{"formula": "Mo", "sg": "Im-3m, cubic", "case": "ordered alloy with Ca on 1 of 16 Mo sites, neutral Mo15Ca cell of symmetry Pm-3m, in tension along [100], other stresses relaxed", "xc": "r2SCAN meta-GGA", "spacing of the Mo-Mo neighbours stretched most by the load at 0% strain in tension [Å]": 3.238, "spacing of the Mo-Mo neighbours stretched most by the load at 1% strain in tension [Å]": 3.275, "spacing of the Mo-Mo neighbours stretched most by the load at 2.5% strain in tension [Å]": 3.332, "spacing of the Mo-Mo neighbours stretched most by the load at 5% strain in tension [Å]": 3.429, "spacing of the Mo-Mo neighbours stretched most by the load at 7.5% strain in tension [Å]": 3.530, "spacing of the Mo-Mo neighbours stretched most by the load at 10% strain in tension [Å]": 3.635}